First-principles data

zinc-blende ZnS, V_Zn^{×} center, 32-atom simulation cell, Zn-rich chemical potentials by DFT-LDA -> formation energy E_f 4.08 eV
Cr2GaC MAX phase, V_C^{×} center, 32-atom cell, chemical potentials of the pure elements by GGA-PBEsol -> formation energy E_f 0.90 eV
ZrTiN2 in R-3m, neutral Zr vacancy, 32-atom cell, from the pure elements by r2SCAN meta-GGA (remark: doubtful: it includes the strain energy of another functional's geometry) -> formation energy E_f 2.47 eV
SnGeSb2Te5 in Cm, V_Te^{×} center (site 4 of 5), 36-atom cell, chemical potentials of the pure elements by GGA-PBE (remark: doubtful: it includes the strain energy of another functional's geometry) -> formation energy E_f 1.23 eV